DFT results

Formula & Space group & System & Method & Remark & Result \\
\hline
Ta2Si (ditantalum silicide) & I4/mcm & freestanding 0.72 nm thick membrane with (100) surface orientation, made, 7 atomic layers, Si-terminated on both sides, T = 300 K, transport along [001] & PBEsol + non-self-consistent spin-orbit coupling on rescaled r2SCAN geometries & not checked against measurements & ballistic conductance per unit width G/W 5.98 G₀/nm; specific ballistic conductance G_b/A 0.647 ×10¹⁵ S/m²; conductance per unit cross section relative to bulk in the ballistic limit 2.00; relative conductivity σ/σ_bulk (constant-τ approximation, same τ for both) 2.10 \\
intermediate 2 of the aqueous Si(OH)F2-OSiH3 + HF reaction (Si-O bond breaking, cluster model of SiO2) & - & 6 further explicit waters, etchant at 1 mol/L, associative path; at this point: adduct & B3LYP-D4/C-PCM & - & d(Si–O) for the bond to the leaving group 1.867 Å \\
cubic indium oxide & - & Sn–C defect pair (Sn_In–C_O), charge 0, spin 1/2, on the In site with 6 O at a mean 2.18 Å, about C1 symmetry, nucleus: In with 5 O at 2.12 to 2.29 Å and 1 C at 2.40 Å, 2.4 Å from the atom with the most spin & HSE06 & the isotropic part lacks core polarization & ¹¹⁵In HFC tensor principal value closest to zero 391 MHz; indium-115 hyperfine tensor eigenvalue with the second-largest absolute value 395 MHz; principal ¹¹⁵In hyperfine coupling constant of largest magnitude 526 MHz \\
MgZnO2 (Pmc2₁) with W replacing 3.12% of the Mg atoms, a dopant density of 6.6×10²⁰ cm⁻³ & - & long-range-ordered alloy, q = 0 dopant with periodic images, r2SCAN lattice of the undoped host, site point group m, no SOC & r²SCAN & the same calculation in HSE06 missed its lab check; another form is close in energy, and other methods may prefer it & theoretical E_g(doped) − E_g(undoped), taken between host-like band edges 0.130 eV \\
gaseous GeH3OOH & - & - & ωB97X-D3(BJ) & - & magnitude of the dipole moment 1.66 D \\
bare β-Ga2O3(010) & - & C atom (in C4F5; bonded to F and 2 C, and to Ga of the surface) of reacted hexafluorobutadiene (split into F (on Ga) and C4F5 (on Ga and O)), coverage 0.73 per nm² & r2SCAN on r2SCAN+rVV10 geometries & the surface is metastable, as it has a lower form; other products may be lower & atoms-in-molecules (AIM) charge on C in the ground state 0.40 e; QTAIM charge of C in the presence of the core hole, including the hole's charge -0.35 e; increase in the adsorbate's Bader electron population with the core hole (an overestimate of the charge transfer) 0.55 \\
monoclinic hafnium oxide & - & La-for-Hf substitution (La_Hf), charge +2, spin 3/2, about C1 symmetry, nucleus: Hf with 7 O at 2.05 to 2.18 Å, 7.86 Å from the atom with the most spin & PBEsol on HSE06 geometries & a lower, rearranged state exists; the isotropic part lacks core polarization & isotropic hyperfine coupling constant of ¹⁷⁷Hf -6.39 MHz; ¹⁷⁷Hf dipolar HFC A_dip (A∥ = A_iso + 2A_dip) 0.14 MHz \\
bare tetragonal SrTiO3(001), TiO2-ended & - & ordered monolayer of the carboxylic acid C9H18O2 (R-COOH → RCOO* + H*, R = octyl, H* on a surface anion), 3.3 molecules per nm², 1 per cell & rev-vdW-DF2 & this kind of calculation missed its lab check; such changes were mostly too negative & Φ_coated − Φ_uncoated (step in E_vac at zero band bending) -0.96 eV \\
reaction Rh(acac)(CO)2* + O* → Rh(CO)2* + CH3C(O)2CHC(CH3)O* on Rh(211) precovered with 7.9 O per nm² & - & 1.78 nm² cell, acac: acetylacetonate & harmonic transition-state theory on r2SCAN+rVV10//rev-vdW-DF2 & the same calculation in rev-vdW-DF2 missed its lab check on clean surfaces' barriers; the surface itself rearranges; the layer rearranges into a higher form than its reference, and a lower one may exist; the barrier may be too low, as DFT didn't follow the whole path; DFT didn't follow the whole path; the slab's lower magnetic state isn't used; may be too fast, as any rise to the separated fragments isn't counted & log₁₀(k_1/s⁻¹), forward step, per site with θ = 1 for each adsorbed reactant, T = 200 °C 1.1; log₁₀(k_1/s⁻¹), forward step, per site with θ = 1 for each adsorbed reactant, T = 300 °C 2.9; log₁₀(k_1/s⁻¹), forward step, per site with θ = 1 for each adsorbed reactant, T = 400 °C 4.2 \\
vapor-phase ligand metathesis of RhCl(CO)2 with GeH4 giving RhH(CO)2 and GeH3Cl & - & - & ωB97M-V//ωB97X-D3(BJ) & - & Eckart tunneling correction factor for the highest transition state at 100 °C 1; Eckart tunneling correction factor for the highest transition state at 200 °C 1; Eckart tunneling correction factor for the highest transition state at 300 °C 1; Eckart tunneling correction factor for the highest transition state at 400 °C 1 \\
diamond-cubic germanium & - & H–Bi defect pair (H_i–Bi_Ge), at the measured lattice, charge 0, atom: Bi with 4 Ge at 2.69 to 3.02 Å, part of the defect & PBEsol ΔSCF on r2SCAN geometries & such values missed their lab check, which had only other elements; one k-point can split like atoms by about 0.3 eV; the frozen core may make Bi's shifts too large & ΔE_B(Bi 4f) relative to Bi_Ge (q = +1) -0.60 eV \\
amorphous In-Ga-Zn oxide (In:Ga:Zn = 5:1:6) & - & O atom (neighbours Zn at 1.90 Å (which has 4 O), Zn at 1.90 Å (4 O), Zn at 2.00 Å (4 O), Zn at 2.05 Å (4 O)), defect-free, quenched sample 6 & r²SCAN & not checked against measurements; a learned potential made the glass & initial-state ΔBE(O 1s) vs. the O mean in the defect-free film -0.05 eV \\
bilayer of GaSe-type Ga2SeTe (Se-Ga-Ga-Te from the bottom) in AbbA BaaB stacking & - & stacking listed bottom to top, anions in uppercase & LDA & not checked against measurements & interlayer distance between facing atomic planes 3.231 Å; electrostatic potential jump from the vacuum below to the vacuum above 594.6 mV; interlayer shear mode frequency in the rigid-layer approximation 12.8 cm⁻¹; layer-breathing phonon frequency with the layers treated as rigid 24.6 cm⁻¹ \\
Ti(OH)3-OTi(OH)3 + NH2OH(aq) (Ti–O cleavage, attack via the etchant's O, TiO2 cluster model) & - & explicit solvation by 3 further H2O, 1 mol dm⁻³ etchant, mechanism in which the metal first coordinates the new ligand & r2SCAN-D4/SMD//B3LYP-D4 & this method missed its lab check; the change with temperature is unreliable; the metal has fewer neighbors than in many solids, so may react far more easily than its film; the metal may hold too few waters; ωB97M-V's barriers on metals are below measured ones; forms with a further bridge, which can be much lower, were left out & log10(k_Eyring/s⁻¹) per bond at 80 °C with 1 mol/L etchant 6.1 \\
wet-etch step in which aqueous HF2⁻ breaks the Ti-O bond of the TiO2 cluster model Ti(OH)3-OTi(OH)3 & - & explicit solvation by 4 further H2O, 1 mol dm⁻³ etchant, mechanism in which the metal first coordinates the new ligand & ωB97M-V/SMD//B3LYP-D4 & this method missed its lab check; includes the metal's uptake of water; the metal may hold too few waters; forms with a further bridge, which can be much lower, were left out & free energy of the pre-reaction complex with respect to the isolated reactants at 25 °C -3.6 kJ/mol; Gibbs free energy of the first transition state (Ti-F bond formation) relative to the separated reactants at 25 °C -3.1 kJ/mol; Gibbs free energy at 25 °C of intermediate Int1 (after the metal binds a new ligand other than water, before bond cleavage) referenced to the infinitely separated reactants -39.5 kJ/mol; relative free energy of TS2 at 25 °C (Ti-F bond formation, separated reactants taken as zero) -16.2 kJ/mol; ΔG of the second intermediate vs. separated reactants (bond intact, new ligand other than H2O on the metal, 25 °C) -62.2 kJ/mol; free energy of the third transition state (Ti-O bond breaking) with respect to the isolated reactants at 25 °C -21.1 kJ/mol \\
Zn at the Σ7 (111) twist grain boundary in fcc Cu & - & substituting for Cu, 2.58 solute atoms per nm² & r²SCAN & the solute changed the boundary's structure & minimum Zn–Cu separation 2.45 Å; Bader-analysis charge state of the zinc solute (negative = electrons gained) 0.23 e; extra boundary-normal displacement of the grains compared with the clean boundary (positive = expansion) 0.02 Å \\